First-principles data

r2SCAN gives TlHg₆Na (P4/mmm) a small-sphere absorption in water over the 400–700 nm range of 16 μm²/μm³ and a small-sphere absorption in water over the 700–1350 nm range of 6.7 μm²/μm³. r²SCAN+rVV10 gives ZnPdCaSr (R3m) an E_form of -0.4 eV per atom. r2SCAN gives FeCrB (Fmmm) a principal EFG component Vzz at the Cr site of 2.77 ×10²¹ V/m², a η of the EFG at Cr of 0.15, a Cr quadrupolar coupling magnitude of 10.0 MHz, a maximum chromium nuclear quadrupole resonance (NQR) frequency of 5.04 MHz, a principal EFG component Vzz at the Fe site of 1.48 ×10²¹ V/m² and a η of the EFG at Fe of 0.31. r2SCAN predicts that NpFeRh2 (P4/mmm) has an ε1 at 633 nm of 6.7 and an absorptive part ε2 of the complex permittivity for 633 nm light of 21.